First-principles data

Crystal, Case, Functional, Remark, Result
clean β-Si₃N₄(0001) surface, "surface N atom (bonded to H and 2 Si; 0.3 Å below the adsorbate-free surface's top heavy atom) beside reacted SiH(NMe2)3 (split into C6H18N3Si (on N and Si) and H (on N)), coverage 0.67 per nm²", r2SCAN ΔSCF on r2SCAN+rVV10 geometries, "its lab check passed, but had no case like this; the surface is metastable, as it has a lower form; other products may be lower", binding energy Eb of the nitrogen 1s level with respect to the vacuum level of the surface without adsorbates (calibrated to one measured line) 403.60 eV; EB(N 1s) − EB(substrate N 1s) 0.97 eV; initial-state N 1s chemical shift referenced to the substrate signal 0.54 eV; screening component of the substrate-referenced nitrogen 1s binding-energy shift 0.43 eV
AlN(0001) with 0.75 F per top-layer Al atom, "Ti atom (bonded to 4 Cl, and to 2 F of the surface) of intact adsorbed TiCl4, coverage 1.00 per nm²", r2SCAN ΔSCF on r2SCAN+rVV10 geometries, "its lab check passed, but had no case like this; the slab has an unscreened polarization field; the slab's own field lowers the top's lines by roughly 0.55 eV against the substrate's; its calibration, in a metal, may not carry over; a bond of the surface opens; less sure, as electrons probably drifted into a level that the hole pulls down; less sure for a transition metal in a compound", binding energy Eb of the titanium 2p3/2 level with respect to the vacuum level of the surface without adsorbates (calibrated to one measured line) 464.92 eV